[transition-state theory with Eckart tunneling on r2SCAN-D4//ωB97X-D3(BJ)] gas-phase oxidative addition Ru(chd)(CO)2 + H2O → RuH(chd)(OH)(CO)2, chd: 1,3-cyclohexadiene (remark: the same calculation in ωB97M-V missed its lab check on rates; part of the path wasn't followed, so the barrier may be higher; may be far slower at low pressure): base-10 logarithm of the limiting high-pressure rate constant k∞ in cm³ molecule⁻¹ s⁻¹ at 100 °C = -26.1, base-10 logarithm of the limiting high-pressure rate constant k∞ in cm³ molecule⁻¹ s⁻¹ at 200 °C = -23.5, base-10 logarithm of the limiting high-pressure rate constant k∞ in cm³ molecule⁻¹ s⁻¹ at 300 °C = -21.8, base-10 logarithm of the limiting high-pressure rate constant k∞ in cm³ molecule⁻¹ s⁻¹ at 400 °C = -20.5
[transition-state theory with Eckart tunneling on PBE0-D3(BJ)//ωB97X-D3(BJ)] gas-phase reaction Mo(CO)5 + Si(OH)(CH3)(OSiH3)2 → MoH(OSi(CH3)(OSiH3)2)(CO)5, second reactant: a molecular model of a silanol beside a methyl; surface modeled: a low-k organosilicate (remark: not checked against measurements): base-10 logarithm of the limiting high-pressure rate constant k∞ in cm³ molecule⁻¹ s⁻¹ at 100 °C = -26.4, base-10 logarithm of the limiting high-pressure rate constant k∞ in cm³ molecule⁻¹ s⁻¹ at 200 °C = -24.4, base-10 logarithm of the limiting high-pressure rate constant k∞ in cm³ molecule⁻¹ s⁻¹ at 300 °C = -23.0, base-10 logarithm of the limiting high-pressure rate constant k∞ in cm³ molecule⁻¹ s⁻¹ at 400 °C = -22.0
[transition-state theory with Eckart tunneling on r2SCAN-D4//ωB97X-D3(BJ)] gas-phase reaction Ti(N(CH3)2)4 + cyclo[CH2SiH2CH2SiH2] → Ti(CH2SiH2CH2SiH2N(CH3)2)(N(CH3)2)3, second reactant: a molecular model of a carbosilane ring of two Si; surface modeled: a low-k organosilicate (remark: not checked against measurements; another of the model's groups binds in the highest saddle, which may lie too low): base-10 logarithm of the limiting high-pressure rate constant k∞ in cm³ molecule⁻¹ s⁻¹ at 100 °C = -27.7, base-10 logarithm of the limiting high-pressure rate constant k∞ in cm³ molecule⁻¹ s⁻¹ at 200 °C = -25.5, base-10 logarithm of the limiting high-pressure rate constant k∞ in cm³ molecule⁻¹ s⁻¹ at 300 °C = -23.9, base-10 logarithm of the limiting high-pressure rate constant k∞ in cm³ molecule⁻¹ s⁻¹ at 400 °C = -22.8
[transition-state theory with Eckart tunneling on r2SCAN-D4//ωB97X-D3(BJ)] gas-phase ligand-exchange reaction Pt(CH3)2(CO)2 + SiH2Cl2 → Pt(CH3)Cl(CO)2 + SiH2ClCH3 (remark: not checked against measurements; part of the path wasn't followed, so the barrier may be higher): base-10 logarithm of the limiting high-pressure rate constant k∞ in cm³ molecule⁻¹ s⁻¹ at 100 °C = -40.2, base-10 logarithm of the limiting high-pressure rate constant k∞ in cm³ molecule⁻¹ s⁻¹ at 200 °C = -35.1, base-10 logarithm of the limiting high-pressure rate constant k∞ in cm³ molecule⁻¹ s⁻¹ at 300 °C = -31.7, base-10 logarithm of the limiting high-pressure rate constant k∞ in cm³ molecule⁻¹ s⁻¹ at 400 °C = -29.3
[transition-state theory with Eckart tunneling on PW6B95-D3(BJ)//ωB97X-D3(BJ)] gas-phase reaction Ru(EtCp)(dmpd) + SiH(NH2)3 → RuH(dmpd) + Si(NH2)3(cyclo[C(CH2CH3)CHCHCHCH]), second reactant: a molecular model of a hydride on nitride; surface modeled: silicon nitride; dmpd: 2,4-dimethylpentadienyl (remark: not checked against measurements; in ωB97M-V at 300 °C it's limited by the products' separation, so only an upper bound; another of the model's groups binds in the highest saddle, which may lie too low): base-10 logarithm of the limiting high-pressure rate constant k∞ in cm³ molecule⁻¹ s⁻¹ at 100 °C = -50.2, base-10 logarithm of the limiting high-pressure rate constant k∞ in cm³ molecule⁻¹ s⁻¹ at 200 °C = -41.2, base-10 logarithm of the limiting high-pressure rate constant k∞ in cm³ molecule⁻¹ s⁻¹ at 300 °C = -35.4, base-10 logarithm of the limiting high-pressure rate constant k∞ in cm³ molecule⁻¹ s⁻¹ at 400 °C = -31.3
[transition-state theory with Eckart tunneling on PW6B95-D3(BJ)//ωB97X-D3(BJ)] protonolysis reaction WOF4(g) + HCl(g) → WOClF3(g) + HF(g) (remark: the same calculation in ωB97M-V missed its lab check on rates): base-10 logarithm of the limiting high-pressure rate constant k∞ in cm³ molecule⁻¹ s⁻¹ at 100 °C = -20.5, base-10 logarithm of the limiting high-pressure rate constant k∞ in cm³ molecule⁻¹ s⁻¹ at 200 °C = -19.0, base-10 logarithm of the limiting high-pressure rate constant k∞ in cm³ molecule⁻¹ s⁻¹ at 300 °C = -17.9, base-10 logarithm of the limiting high-pressure rate constant k∞ in cm³ molecule⁻¹ s⁻¹ at 400 °C = -17.1
[transition-state theory with Eckart tunneling on CCSD(T)//ωB97X-D3(BJ)] gas-phase addition pathway from MoO2Cl2 + CH3OH to MoO(CH3O)(OH)Cl2 (remark: not checked against measurements; may be far slower at low pressure; its basis overbinds saddles with such heavy atoms, so the barrier is probably too low): base-10 logarithm of the limiting high-pressure rate constant k∞ in cm³ molecule⁻¹ s⁻¹ at 100 °C = -24.4, base-10 logarithm of the limiting high-pressure rate constant k∞ in cm³ molecule⁻¹ s⁻¹ at 200 °C = -22.4, base-10 logarithm of the limiting high-pressure rate constant k∞ in cm³ molecule⁻¹ s⁻¹ at 300 °C = -21.0, base-10 logarithm of the limiting high-pressure rate constant k∞ in cm³ molecule⁻¹ s⁻¹ at 400 °C = -20.0
[transition-state theory with Eckart tunneling on ωB97M-V//ωB97X-D3(BJ)] protolytic ligand substitution of MoCl5(g) with HN(CH3)2(g) that produces Mo(N(CH3)2)Cl4(g) and releases HCl(g) (remark: this method missed its lab check on rates): base-10 logarithm of the limiting high-pressure rate constant k∞ in cm³ molecule⁻¹ s⁻¹ at 100 °C = -17.8, base-10 logarithm of the limiting high-pressure rate constant k∞ in cm³ molecule⁻¹ s⁻¹ at 200 °C = -17.3, base-10 logarithm of the limiting high-pressure rate constant k∞ in cm³ molecule⁻¹ s⁻¹ at 300 °C = -16.8, base-10 logarithm of the limiting high-pressure rate constant k∞ in cm³ molecule⁻¹ s⁻¹ at 400 °C = -16.5
[transition-state theory with Eckart tunneling on r2SCAN-D4//ωB97X-D3(BJ)] gas-phase reaction Al(CH3CH(CH3)O)(CH3)2 + Si(NH2)4 → Al(CH3CH(CH3)O)(CH3)(NH2) + Si(CH3)(NH2)3, second reactant: a molecular model of an amino group; surface modeled: silicon nitride (remark: not checked against measurements; the pair has a much lower bound form, so the molecule may stay on the site instead; another of the model's groups binds in the highest saddle, which may lie too low): base-10 logarithm of the limiting high-pressure rate constant k∞ in cm³ molecule⁻¹ s⁻¹ at 100 °C = -22.0, base-10 logarithm of the limiting high-pressure rate constant k∞ in cm³ molecule⁻¹ s⁻¹ at 200 °C = -21.1, base-10 logarithm of the limiting high-pressure rate constant k∞ in cm³ molecule⁻¹ s⁻¹ at 300 °C = -20.4, base-10 logarithm of the limiting high-pressure rate constant k∞ in cm³ molecule⁻¹ s⁻¹ at 400 °C = -20.0
[transition-state theory with Eckart tunneling on PBE0-D3(BJ)//ωB97X-D3(BJ)] the gas-phase protolysis TaBr5 + HI → TaBr4I + HBr (remark: the same calculation in ωB97M-V missed its lab check on rates): base-10 logarithm of the limiting high-pressure rate constant k∞ in cm³ molecule⁻¹ s⁻¹ at 100 °C = -15.1, base-10 logarithm of the limiting high-pressure rate constant k∞ in cm³ molecule⁻¹ s⁻¹ at 200 °C = -14.7, base-10 logarithm of the limiting high-pressure rate constant k∞ in cm³ molecule⁻¹ s⁻¹ at 300 °C = -14.4, base-10 logarithm of the limiting high-pressure rate constant k∞ in cm³ molecule⁻¹ s⁻¹ at 400 °C = -14.2
[transition-state theory with Eckart tunneling on PBE0-D3(BJ)//ωB97X-D3(BJ)] gas-phase reaction Al(CH3CH(CH3)O)(CH3)2 + cyclo[OSiH2OSiH2OSiH2] → Al(OSiH2OSiH2OSiH2CH3)(CH3CH(CH3)O)(CH3), second reactant: a molecular model of a siloxane ring of three Si; surface modeled: silica (remark: not checked against measurements): base-10 logarithm of the limiting high-pressure rate constant k∞ in cm³ molecule⁻¹ s⁻¹ at 100 °C = -20.0, base-10 logarithm of the limiting high-pressure rate constant k∞ in cm³ molecule⁻¹ s⁻¹ at 200 °C = -19.3, base-10 logarithm of the limiting high-pressure rate constant k∞ in cm³ molecule⁻¹ s⁻¹ at 300 °C = -18.8, base-10 logarithm of the limiting high-pressure rate constant k∞ in cm³ molecule⁻¹ s⁻¹ at 400 °C = -18.4
[transition-state theory with Eckart tunneling on ωB97M-V//ωB97X-D3(BJ)] gas-phase addition pathway from WO2Cl2 + N2H4 to WO(NH2NH)(OH)Cl2 (remark: not checked against measurements; may be far slower at low pressure): base-10 logarithm of the limiting high-pressure rate constant k∞ in cm³ molecule⁻¹ s⁻¹ at 100 °C = -20.3, base-10 logarithm of the limiting high-pressure rate constant k∞ in cm³ molecule⁻¹ s⁻¹ at 200 °C = -19.3, base-10 logarithm of the limiting high-pressure rate constant k∞ in cm³ molecule⁻¹ s⁻¹ at 300 °C = -18.6, base-10 logarithm of the limiting high-pressure rate constant k∞ in cm³ molecule⁻¹ s⁻¹ at 400 °C = -18.0
[transition-state theory with Eckart tunneling on PW6B95-D3(BJ)//ωB97X-D3(BJ)] gas-phase ligand-exchange reaction TaI5 + SiH2Cl2 → TaClI4 + SiH2ClI (remark: not checked against measurements): base-10 logarithm of the limiting high-pressure rate constant k∞ in cm³ molecule⁻¹ s⁻¹ at 100 °C = -23.3, base-10 logarithm of the limiting high-pressure rate constant k∞ in cm³ molecule⁻¹ s⁻¹ at 200 °C = -21.6, base-10 logarithm of the limiting high-pressure rate constant k∞ in cm³ molecule⁻¹ s⁻¹ at 300 °C = -20.5, base-10 logarithm of the limiting high-pressure rate constant k∞ in cm³ molecule⁻¹ s⁻¹ at 400 °C = -19.7
[transition-state theory with Eckart tunneling on r2SCAN-D4//ωB97X-D3(BJ)] gas-phase oxidative addition Cu(hfac) + Si2H6 → Cu(SiH3)2(hfac), hfac: hexafluoroacetylacetonate (remark: the same calculation in ωB97M-V missed its lab check on rates; in ωB97M-V at 300 °C it's limited by collisions, so only an upper bound; overstated, as the saddle lies below the reactants; may be far slower at low pressure): base-10 logarithm of the limiting high-pressure rate constant k∞ in cm³ molecule⁻¹ s⁻¹ at 100 °C = -9.5, base-10 logarithm of the limiting high-pressure rate constant k∞ in cm³ molecule⁻¹ s⁻¹ at 200 °C = -9.5, base-10 logarithm of the limiting high-pressure rate constant k∞ in cm³ molecule⁻¹ s⁻¹ at 300 °C = -9.4, base-10 logarithm of the limiting high-pressure rate constant k∞ in cm³ molecule⁻¹ s⁻¹ at 400 °C = -9.4
[transition-state theory with Eckart tunneling on CCSD(T)//ωB97X-D3(BJ)] protonolysis reaction WF6(g) + HCl(g) → WClF5(g) + HF(g) (remark: the same calculation in ωB97M-V missed its lab check on rates; part of the path wasn't followed, so the barrier may be higher; its basis overbinds saddles with such heavy atoms, so the barrier is probably too low): base-10 logarithm of the limiting high-pressure rate constant k∞ in cm³ molecule⁻¹ s⁻¹ at 100 °C = -28.2, base-10 logarithm of the limiting high-pressure rate constant k∞ in cm³ molecule⁻¹ s⁻¹ at 200 °C = -24.9, base-10 logarithm of the limiting high-pressure rate constant k∞ in cm³ molecule⁻¹ s⁻¹ at 300 °C = -22.7, base-10 logarithm of the limiting high-pressure rate constant k∞ in cm³ molecule⁻¹ s⁻¹ at 400 °C = -21.2
[transition-state theory with Eckart tunneling on PBE0-D3(BJ)//ωB97X-D3(BJ)] RuCl2(CO)3 + SiH4 → Ru(SiH3)Cl(CO)3 + HCl (silylation, gas phase) (remark: not checked against measurements): base-10 logarithm of the limiting high-pressure rate constant k∞ in cm³ molecule⁻¹ s⁻¹ at 100 °C = -13.1, base-10 logarithm of the limiting high-pressure rate constant k∞ in cm³ molecule⁻¹ s⁻¹ at 200 °C = -13.1, base-10 logarithm of the limiting high-pressure rate constant k∞ in cm³ molecule⁻¹ s⁻¹ at 300 °C = -13.1, base-10 logarithm of the limiting high-pressure rate constant k∞ in cm³ molecule⁻¹ s⁻¹ at 400 °C = -13.0
[transition-state theory with Eckart tunneling on ωB97M-V//ωB97X-D3(BJ)] gas-phase oxidative addition Ir(C2H4)Cp + H2O → IrH(C2H4)Cp(OH) (remark: this method missed its lab check on rates; may be far slower at low pressure): base-10 logarithm of the limiting high-pressure rate constant k∞ in cm³ molecule⁻¹ s⁻¹ at 100 °C = -15.1, base-10 logarithm of the limiting high-pressure rate constant k∞ in cm³ molecule⁻¹ s⁻¹ at 200 °C = -14.8, base-10 logarithm of the limiting high-pressure rate constant k∞ in cm³ molecule⁻¹ s⁻¹ at 300 °C = -14.6, base-10 logarithm of the limiting high-pressure rate constant k∞ in cm³ molecule⁻¹ s⁻¹ at 400 °C = -14.4
[transition-state theory with Eckart tunneling on ωB97M-V//ωB97X-D3(BJ)] gas-phase reaction HfCpCl3 + Si(OSiH3)3 → HfCpCl2 + SiCl(OSiH3)3, second reactant: a molecular model of an E′ centre, which is a threefold Si with an unpaired electron; surface modeled: silica (remark: not checked against measurements; overstated, as the saddle lies below the reactants; strong spin-orbit coupling is left out): base-10 logarithm of the limiting high-pressure rate constant k∞ in cm³ molecule⁻¹ s⁻¹ at 100 °C = -18.1, base-10 logarithm of the limiting high-pressure rate constant k∞ in cm³ molecule⁻¹ s⁻¹ at 200 °C = -18.0, base-10 logarithm of the limiting high-pressure rate constant k∞ in cm³ molecule⁻¹ s⁻¹ at 300 °C = -17.9, base-10 logarithm of the limiting high-pressure rate constant k∞ in cm³ molecule⁻¹ s⁻¹ at 400 °C = -17.7
[transition-state theory with Eckart tunneling on PW6B95-D3(BJ)//ωB97X-D3(BJ)] the gas-phase oxidative addition Rh(acac)(cod) + SiH4 → RhH(SiH3)(acac)(cod), acac: acetylacetonate, cod: 1,5-cyclooctadiene (remark: the same calculation in ωB97M-V missed its lab check on rates; may be far slower at low pressure): base-10 logarithm of the limiting high-pressure rate constant k∞ in cm³ molecule⁻¹ s⁻¹ at 100 °C = -18.6, base-10 logarithm of the limiting high-pressure rate constant k∞ in cm³ molecule⁻¹ s⁻¹ at 200 °C = -17.5, base-10 logarithm of the limiting high-pressure rate constant k∞ in cm³ molecule⁻¹ s⁻¹ at 300 °C = -16.8, base-10 logarithm of the limiting high-pressure rate constant k∞ in cm³ molecule⁻¹ s⁻¹ at 400 °C = -16.3
[transition-state theory with Eckart tunneling on PBE0-D3(BJ)//ωB97X-D3(BJ)] Pt(CH3)2 + N2O → PtO(CH3)2 + N2 (O transfer, gas phase) (remark: the same calculation in ωB97M-V missed its lab check on rates): base-10 logarithm of the limiting high-pressure rate constant k∞ in cm³ molecule⁻¹ s⁻¹ at 100 °C = -28.2, base-10 logarithm of the limiting high-pressure rate constant k∞ in cm³ molecule⁻¹ s⁻¹ at 200 °C = -24.9, base-10 logarithm of the limiting high-pressure rate constant k∞ in cm³ molecule⁻¹ s⁻¹ at 300 °C = -22.7, base-10 logarithm of the limiting high-pressure rate constant k∞ in cm³ molecule⁻¹ s⁻¹ at 400 °C = -21.2
[transition-state theory with Eckart tunneling on r2SCAN-D4//ωB97X-D3(BJ)] Ni(CO)3 + SiH2Cl2 → Ni(SiH2Cl)Cl(CO)3 (gas phase, oxidative addition) (remark: the same calculation in ωB97M-V missed its lab check on rates; may be far slower at low pressure): base-10 logarithm of the limiting high-pressure rate constant k∞ in cm³ molecule⁻¹ s⁻¹ at 100 °C = -28.3, base-10 logarithm of the limiting high-pressure rate constant k∞ in cm³ molecule⁻¹ s⁻¹ at 200 °C = -25.5, base-10 logarithm of the limiting high-pressure rate constant k∞ in cm³ molecule⁻¹ s⁻¹ at 300 °C = -23.6, base-10 logarithm of the limiting high-pressure rate constant k∞ in cm³ molecule⁻¹ s⁻¹ at 400 °C = -22.3
[transition-state theory with Eckart tunneling on r2SCAN-D4//ωB97X-D3(BJ)] gas-phase silylation Si(CH3)3(N(CH3)2) + Si2H6 → CH3N(CH3)Si(CH3)2SiH3 + SiH3CH3 (remark: not checked against measurements): base-10 logarithm of the limiting high-pressure rate constant k∞ in cm³ molecule⁻¹ s⁻¹ at 100 °C = -61.8, base-10 logarithm of the limiting high-pressure rate constant k∞ in cm³ molecule⁻¹ s⁻¹ at 200 °C = -52.1, base-10 logarithm of the limiting high-pressure rate constant k∞ in cm³ molecule⁻¹ s⁻¹ at 300 °C = -45.7, base-10 logarithm of the limiting high-pressure rate constant k∞ in cm³ molecule⁻¹ s⁻¹ at 400 °C = -41.2
[transition-state theory with Eckart tunneling on PBE0-D3(BJ)//ωB97X-D3(BJ)] Si(CH3)4 + SiH2 → CH3SiH2Si(CH3)2CH3 (insertion, gas phase) (remark: the same calculation in ωB97M-V missed its lab check on rates; may be far slower at low pressure): base-10 logarithm of the limiting high-pressure rate constant k∞ in cm³ molecule⁻¹ s⁻¹ at 100 °C = -16.8, base-10 logarithm of the limiting high-pressure rate constant k∞ in cm³ molecule⁻¹ s⁻¹ at 200 °C = -16.1, base-10 logarithm of the limiting high-pressure rate constant k∞ in cm³ molecule⁻¹ s⁻¹ at 300 °C = -15.7, base-10 logarithm of the limiting high-pressure rate constant k∞ in cm³ molecule⁻¹ s⁻¹ at 400 °C = -15.3
[transition-state theory with Eckart tunneling on PBE0-D3(BJ)//ωB97X-D3(BJ)] the gas-phase protolysis WF6 + (CH3)2NNH2 → W(CH3N(CH3)NH)F5 + HF (remark: the same calculation in ωB97M-V missed its lab check on rates): base-10 logarithm of the limiting high-pressure rate constant k∞ in cm³ molecule⁻¹ s⁻¹ at 100 °C = -24.3, base-10 logarithm of the limiting high-pressure rate constant k∞ in cm³ molecule⁻¹ s⁻¹ at 200 °C = -22.5, base-10 logarithm of the limiting high-pressure rate constant k∞ in cm³ molecule⁻¹ s⁻¹ at 300 °C = -21.2, base-10 logarithm of the limiting high-pressure rate constant k∞ in cm³ molecule⁻¹ s⁻¹ at 400 °C = -20.3
[transition-state theory with Eckart tunneling on CCSD(T)//ωB97X-D3(BJ)] gas-phase reaction H2O + Si(NH2)4 → NH3 + Si(OH)(NH2)3, second reactant: a molecular model of an amino group; surface modeled: silicon nitride (remark: not checked against measurements): base-10 logarithm of the limiting high-pressure rate constant k∞ in cm³ molecule⁻¹ s⁻¹ at 100 °C = -24.7, base-10 logarithm of the limiting high-pressure rate constant k∞ in cm³ molecule⁻¹ s⁻¹ at 200 °C = -22.3, base-10 logarithm of the limiting high-pressure rate constant k∞ in cm³ molecule⁻¹ s⁻¹ at 300 °C = -20.7, base-10 logarithm of the limiting high-pressure rate constant k∞ in cm³ molecule⁻¹ s⁻¹ at 400 °C = -19.6
[transition-state theory with Eckart tunneling on CCSD(T)//ωB97X-D3(BJ)] the gas-phase silylation ZrCl4 + SiH2Cl2 → Zr(SiHCl2)Cl3 + HCl (remark: not checked against measurements; its basis overbinds saddles with such heavy atoms, so the barrier is probably too low): base-10 logarithm of the limiting high-pressure rate constant k∞ in cm³ molecule⁻¹ s⁻¹ at 100 °C = -41.6, base-10 logarithm of the limiting high-pressure rate constant k∞ in cm³ molecule⁻¹ s⁻¹ at 200 °C = -35.8, base-10 logarithm of the limiting high-pressure rate constant k∞ in cm³ molecule⁻¹ s⁻¹ at 300 °C = -32.0, base-10 logarithm of the limiting high-pressure rate constant k∞ in cm³ molecule⁻¹ s⁻¹ at 400 °C = -29.3
[transition-state theory with Eckart tunneling on r2SCAN-D4//ωB97X-D3(BJ)] the gas-phase addition VOCl3 + CH3OH → V(CH3O)(OH)Cl3 (remark: not checked against measurements; may be far slower at low pressure): base-10 logarithm of the limiting high-pressure rate constant k∞ in cm³ molecule⁻¹ s⁻¹ at 100 °C = -25.9, base-10 logarithm of the limiting high-pressure rate constant k∞ in cm³ molecule⁻¹ s⁻¹ at 200 °C = -23.6, base-10 logarithm of the limiting high-pressure rate constant k∞ in cm³ molecule⁻¹ s⁻¹ at 300 °C = -22.0, base-10 logarithm of the limiting high-pressure rate constant k∞ in cm³ molecule⁻¹ s⁻¹ at 400 °C = -20.8
[transition-state theory with Eckart tunneling on r2SCAN-D4//ωB97X-D3(BJ)] gas-phase ligand-exchange reaction WCl6 + SiH2Cl2 → WHCl5 + SiHCl3 (remark: not checked against measurements): base-10 logarithm of the limiting high-pressure rate constant k∞ in cm³ molecule⁻¹ s⁻¹ at 100 °C = -29.9, base-10 logarithm of the limiting high-pressure rate constant k∞ in cm³ molecule⁻¹ s⁻¹ at 200 °C = -26.7, base-10 logarithm of the limiting high-pressure rate constant k∞ in cm³ molecule⁻¹ s⁻¹ at 300 °C = -24.6, base-10 logarithm of the limiting high-pressure rate constant k∞ in cm³ molecule⁻¹ s⁻¹ at 400 °C = -23.1
[transition-state theory with Eckart tunneling on ωB97M-V//ωB97X-D3(BJ)] gas-phase reaction HfCpCl3 + SiH3OSiOSiH3 → Hf(SiCl(OSiH3)2)CpCl2, second reactant: a molecular model of a twofold Si, which is a silylene; surface modeled: silica (remark: not checked against measurements; another of the model's groups binds in the highest saddle, which may lie too low; overstated, as the saddle lies below the reactants): base-10 logarithm of the limiting high-pressure rate constant k∞ in cm³ molecule⁻¹ s⁻¹ at 100 °C = -12.8, base-10 logarithm of the limiting high-pressure rate constant k∞ in cm³ molecule⁻¹ s⁻¹ at 200 °C = -13.8, base-10 logarithm of the limiting high-pressure rate constant k∞ in cm³ molecule⁻¹ s⁻¹ at 300 °C = -14.4, base-10 logarithm of the limiting high-pressure rate constant k∞ in cm³ molecule⁻¹ s⁻¹ at 400 °C = -14.8
[transition-state theory with Eckart tunneling on PBE0-D3(BJ)//ωB97X-D3(BJ)] the gas-phase ligand exchange Ni(CH2CHCH2)2 + Si2H6 → NiH(CH2CHCH2) + CH2CHCH2SiH2SiH3 (remark: not checked against measurements): base-10 logarithm of the limiting high-pressure rate constant k∞ in cm³ molecule⁻¹ s⁻¹ at 100 °C = -26.8, base-10 logarithm of the limiting high-pressure rate constant k∞ in cm³ molecule⁻¹ s⁻¹ at 200 °C = -22.6, base-10 logarithm of the limiting high-pressure rate constant k∞ in cm³ molecule⁻¹ s⁻¹ at 300 °C = -20.3, base-10 logarithm of the limiting high-pressure rate constant k∞ in cm³ molecule⁻¹ s⁻¹ at 400 °C = -19.2
[transition-state theory with Eckart tunneling on ωB97M-V//ωB97X-D3(BJ)] gas-phase ligand exchange Pt(CH3)3Cp + AlH3 → PtH(CH3)2Cp + AlH2(CH3) (remark: not checked against measurements): base-10 logarithm of the limiting high-pressure rate constant k∞ in cm³ molecule⁻¹ s⁻¹ at 100 °C = -20.9, base-10 logarithm of the limiting high-pressure rate constant k∞ in cm³ molecule⁻¹ s⁻¹ at 200 °C = -19.6, base-10 logarithm of the limiting high-pressure rate constant k∞ in cm³ molecule⁻¹ s⁻¹ at 300 °C = -18.7, base-10 logarithm of the limiting high-pressure rate constant k∞ in cm³ molecule⁻¹ s⁻¹ at 400 °C = -18.0
[transition-state theory with Eckart tunneling on PBE0-D3(BJ)//ωB97X-D3(BJ)] the gas-phase reaction CH3CH2SH + Si(NH2)4 → NH3 + Si(NH2)3(SCH2CH3), second reactant: a molecular model of an amino group; surface modeled: silicon nitride (remark: not checked against measurements; part of the path wasn't followed, so the barrier may be higher): base-10 logarithm of the limiting high-pressure rate constant k∞ in cm³ molecule⁻¹ s⁻¹ at 100 °C = -24.6, base-10 logarithm of the limiting high-pressure rate constant k∞ in cm³ molecule⁻¹ s⁻¹ at 200 °C = -22.5, base-10 logarithm of the limiting high-pressure rate constant k∞ in cm³ molecule⁻¹ s⁻¹ at 300 °C = -21.2, base-10 logarithm of the limiting high-pressure rate constant k∞ in cm³ molecule⁻¹ s⁻¹ at 400 °C = -20.3